Calculated properties

## MgZn4S5 in I-4, neutral Zn vacancy, Zn-rich
r2SCAN+rVV10 results
defect formation energy: 4.73 eV

## monoclinic ZnCu2SiSeS3 in Cm, neutral copper-site vacancy (VCu), Cu-rich regime
r2SCAN meta-GGA results
defect formation energy: 0.39 eV

## tetragonal InNaTe2 in I4/mcm, neutral indium-site vacancy (VIn), In-rich regime
r2SCAN+rVV10 results
defect formation energy: 3.16 eV

## rhombohedral Zn4SeS3 in R3m, neutral selenium-site vacancy (VSe), Se-rich regime
HSE06 hybrid DFT results
defect formation energy: 3.28 eV